Task: estimate the r²SCAN-D4//ωB97X-D3(BJ) result for the reactant complex of the gas-phase reaction Al(CH3CH(CH3)O)(CH3)2 + cyclo[OSiH2OSiH2OSiH2OSiH2] → Al(OSiH2OSiH2OSiH2OSiH2OCH(CH3)2)(CH3)2 (singlet; second reactant: a molecular model of a siloxane ring of four Si; surface modeled: silica) (remark: not checked against measurements).
Answer: ΔH_298 with respect to the isolated reactants -70.4 kJ/mol

Q: What does ωB97M-V//ωB97X-D3(BJ) give for an intermediate in the gas-phase oxidative addition of SiH4 to Mo(CO)5 to give MoH(SiH3)(CO)5 (spin multiplicity 1, containing both the breaking and the forming bonds) (remark: not checked against measurements)?
A: The ΔH_298 with respect to the isolated reactants is -80.2 kJ/mol.

Task: estimate the PW6B95-D3(BJ)//ωB97X-D3(BJ) result for the encounter complex of TaF5 and SiCl2 preceding the gas-phase insertion that yields Ta(SiCl2F)F4 (S = 0) (remark: not checked against measurements).
Answer: ΔH_298 with respect to the isolated reactants -70.6 kJ/mol

Task: estimate the r²SCAN-D4//ωB97X-D3(BJ) result for the reactant complex of the gas-phase abstraction Ru(EtCp)(dmpd) + OH → Ru(CH3C(CH2)CHC(CH2)CH2)(EtCp) + H2O (doublet; dmpd: 2,4-dimethylpentadienyl) (remark: not checked against measurements).
Answer: ΔH_298 with respect to the isolated reactants -129.2 kJ/mol

Task: estimate the ωB97M-V//ωB97X-D3(BJ) result for an intermediate of the gas-phase silylation Ir(C2H4)2Cp + SiH4 → Ir(C2H4)2(SiH3) + CpH (singlet, with only the breaking Ir–C and forming Ir–Si bonds present among the reacting bonds) (remark: not checked against measurements).
Answer: ΔH_298 with respect to the isolated reactants 49.6 kJ/mol

Task: estimate the ωB97M-V//ωB97X-D3(BJ) result for the reactant complex of the gas-phase reaction MoCl5 + SiF(OSiH3)3 → MoCl4F + SiCl(OSiH3)3 (doublet; second reactant: a molecular model of a fluoride; surface modeled: silica) (remark: not checked against measurements).
Answer: ΔH_298 with respect to the isolated reactants -35.8 kJ/mol

Task: estimate the r²SCAN-D4//ωB97X-D3(BJ) result for the pre-reaction complex of the gas-phase oxidative addition MoCl4 + SiH4 → MoH(SiH3)Cl4 (spin triplet) (remark: not checked against measurements).
Answer: ΔH_298 with respect to the isolated reactants -6.0 kJ/mol

Q: What does PBE0-D3(BJ)//ωB97X-D3(BJ) give for the reactant complex of the gas-phase abstraction Ru(PhEt)(chd) + H → Ru(cyclo[C(CHCH3)CHCHCHCHCH])(chd) + H2 (doublet; PhEt: ethylbenzene, chd: 1,3-cyclohexadiene) (remark: not checked against measurements)?
A: The ΔH_298 with respect to the isolated reactants is -71.7 kJ/mol.

Q: What does PBE0-D3(BJ)//ωB97X-D3(BJ) give for the reactant complex of the gas-phase reaction Si(CH3)3(OCH3) + Si(O)(OSiH3)3 → Si(CH3)3(OCH2) + Si(OH)(OSiH3)3 (doublet; second reactant: a molecular model of a non-bridging oxygen, which is an Si-O radical; surface modeled: silica) (remark: not checked against measurements)?
A: The ΔH_298 with respect to the isolated reactants is -39.5 kJ/mol.

Q: What does ωB97M-V//ωB97X-D3(BJ) give for the association complex formed by SiH2I2 and AlH3 in the gas phase before they exchange ligands to yield SiH3I and AlH2I (S = 0) (remark: not checked against measurements)?
A: The ΔH_298 with respect to the isolated reactants is -33.0 kJ/mol.

Task: estimate the PW6B95-D3(BJ)//ωB97X-D3(BJ) result for the post-reaction complex for the gas-phase ligand metathesis BBr3 + Al(CH3)3 → BBr2CH3 + Al(CH3)2Br (S = 0) (remark: not checked against measurements).
Answer: ΔH_298 with respect to the isolated reactants -168.8 kJ/mol

Q: What does PBE0-D3(BJ)//ωB97X-D3(BJ) give for the reactant complex of the gas-phase protolysis Al(CH3)3 + CH3OH → Al(CH3O)(CH3)2 + CH4 (singlet) (remark: not checked against measurements)?
A: The ΔH_298 with respect to the isolated reactants is -75.8 kJ/mol.

Q: What does ωB97M-V//ωB97X-D3(BJ) give for the reactant complex of the gas-phase abstraction Ru(C2H5)Cp(CO)2 + Cl → Ru(C2H4)Cp(CO)2 + HCl (doublet) (remark: not checked against measurements)?
A: The ΔH_298 with respect to the isolated reactants is -83.9 kJ/mol.

Q: What does r²SCAN-D4//ωB97X-D3(BJ) give for the reactant complex of the gas-phase oxidative addition Ir(acac) + CH3OH → IrH(CH3O)(acac) (singlet; acac: acetylacetonate) (remark: not checked against measurements)?
A: The ΔH_298 with respect to the isolated reactants is -118.0 kJ/mol.

Q: What does PW6B95-D3(BJ)//ωB97X-D3(BJ) give for the post-reaction complex for the gas-phase ligand metathesis Nb(CH3)3Cl2 + AlCl3 → Nb(CH3)2Cl3 + Al(CH3)Cl2 (S = 0) (remark: not checked against measurements)?
A: The ΔH_298 with respect to the isolated reactants is -66.8 kJ/mol.

Task: estimate the PW6B95-D3(BJ)//ωB97X-D3(BJ) result for the post-reaction complex for the gas-phase ligand metathesis Ga(CH3)3 + BCl3 → Ga(CH3)2Cl + BCl2CH3 (S = 0) (remark: not checked against measurements).
Answer: ΔH_298 with respect to the isolated reactants -127.8 kJ/mol

Task: estimate the ωB97M-V//ωB97X-D3(BJ) result for the association complex formed by Al(CH3)2Cl and AlH3 in the gas phase before they exchange ligands to yield AlH(CH3)Cl and AlH2(CH3) (S = 0) (remark: not checked against measurements).
Answer: ΔH_298 with respect to the isolated reactants -128.9 kJ/mol

Task: estimate the PW6B95-D3(BJ)//ωB97X-D3(BJ) result for the association complex formed by MoBr4 and AlH(CH3)2 in the gas phase before they exchange ligands to yield MoHBr3 and Al(CH3)2Br (spin triplet) (remark: not checked against measurements).
Answer: ΔH_298 with respect to the isolated reactants -44.8 kJ/mol

Task: estimate the r²SCAN-D4//ωB97X-D3(BJ) result for the reactant complex of the gas-phase oxidative addition Ir(EtCp) + CH3CH2I → Ir(C2H5)(EtCp)I (spin triplet) (remark: not checked against measurements; strong spin-orbit coupling is left out).
Answer: ΔH_298 with respect to the isolated reactants -149.6 kJ/mol

Q: What does ωB97M-V//ωB97X-D3(BJ) give for the reactant complex of the gas-phase oxidative addition CuCl + SiH2Cl2 → CuH(SiHCl2)Cl (singlet) (remark: not checked against measurements)?
A: The ΔH_298 with respect to the isolated reactants is -80.0 kJ/mol.

Q: What does ωB97M-V//ωB97X-D3(BJ) give for the gas-phase complex formed between MoO2Br2 and cyclic OSiH2OSiH2OSiH2OSiH2 before they react to yield MoO2(OSiH2OSiH2OSiH2OSiH2Br)Br (singlet; second reactant: a molecular model of a siloxane ring of four Si; surface modeled: silica) (remark: not checked against measurements)?
A: The ΔH_298 with respect to the isolated reactants is -27.3 kJ/mol.

Q: What does PBE0-D3(BJ)//ωB97X-D3(BJ) give for the reactant complex of the gas-phase abstraction Nb(CH3O)5 + H → Nb(CH3O)4(HCHO) + H2 (doublet) (remark: not checked against measurements)?
A: The ΔH_298 with respect to the isolated reactants is -2.0 kJ/mol.

Task: estimate the ωB97M-V//ωB97X-D3(BJ) result for the reactant-complex minimum on the gas-phase potential energy surface for Si(CH3)3(OCH3) + SiF(OH)(OSiH3)2 → Si(CH3)3(OSiF(OSiH3)2) + CH3OH (singlet; second reactant: a molecular model of a silanol beside a fluoride; surface modeled: silica) (remark: not checked against measurements).
Answer: ΔH_298 with respect to the isolated reactants -40.1 kJ/mol

Task: estimate the ωB97M-V//ωB97X-D3(BJ) result for an intermediate in the gas-phase ligand metathesis TaI5 + Al(CH3)3 → Ta(CH3)I4 + Al(CH3)2I (spin multiplicity 1, containing both the breaking and the forming bonds) (remark: not checked against measurements).
Answer: ΔH_298 with respect to the isolated reactants -63.0 kJ/mol

Q: What does PW6B95-D3(BJ)//ωB97X-D3(BJ) give for the reactant-side complex along the gas-phase abstraction path from MoO2Cl2 + CH3 to MoO2Cl + CH3Cl (spin doublet) (remark: not checked against measurements)?
A: The ΔH_298 with respect to the isolated reactants is -10.0 kJ/mol.

Q: What does ωB97M-V//ωB97X-D3(BJ) give for the reactant complex of the gas-phase ligand exchange SiH3N(CH3)2 + Al(N(CH3)2)3 → SiH2(N(CH3)2)2 + AlH(N(CH3)2)2 (S = 0) (remark: not checked against measurements)?
A: The ΔH_298 with respect to the isolated reactants is -89.1 kJ/mol.

Task: estimate the ωB97M-V//ωB97X-D3(BJ) result for the reactant-complex minimum on the gas-phase potential energy surface for HfCl4 + SiH3OSiOSiH3 → Hf(SiCl(OSiH3)2)Cl3 (singlet; second reactant: a molecular model of a twofold Si, which is a silylene; surface modeled: silica) (remark: not checked against measurements).
Answer: ΔH_298 with respect to the isolated reactants -73.2 kJ/mol

Task: estimate the ωB97M-V//ωB97X-D3(BJ) result for the exit-channel complex of the protolysis Rh(CH2CHCH2)3(g) + HI(g) → Rh(CH2CHCH2)2I(g) + CH3CHCH2(g) (S = 0) (remark: not checked against measurements).
Answer: ΔH_298 with respect to the isolated reactants -133.4 kJ/mol

Q: What does PBE0-D3(BJ)//ωB97X-D3(BJ) give for the exit-channel complex of the protolysis IrF6(g) + HI(g) → IrF5I(g) + HF(g) (2S + 1 = 4) (remark: not checked against measurements; strong spin-orbit coupling is left out)?
A: The ΔH_298 with respect to the isolated reactants is -106.4 kJ/mol.

Q: What does PBE0-D3(BJ)//ωB97X-D3(BJ) give for an intermediate in the gas-phase ligand metathesis Nb(CH3O)5 + BH3 → NbH(CH3O)4 + BH2OCH3 (spin multiplicity 1, containing both the breaking and the forming bonds) (remark: not checked against measurements)?
A: The ΔH_298 with respect to the isolated reactants is -147.0 kJ/mol.

Q: What does PBE0-D3(BJ)//ωB97X-D3(BJ) give for the reactant complex of the gas-phase ligand exchange MoO2Br2 + SiH3N(CH3)2 → MoO2(N(CH3)2)Br + SiH3Br (singlet) (remark: not checked against measurements)?
A: The ΔH_298 with respect to the isolated reactants is -53.2 kJ/mol.

Q: What does PBE0-D3(BJ)//ωB97X-D3(BJ) give for the product complex of the gas-phase ligand exchange Al(CH3CH(CH3)O)(CH3)2 + Zn(C2H5)2 → Al(C2H5)(CH3)2 + Zn(CH3CH(CH3)O)(C2H5) (singlet) (remark: not checked against measurements)?
A: The ΔH_298 with respect to the isolated reactants is -90.0 kJ/mol.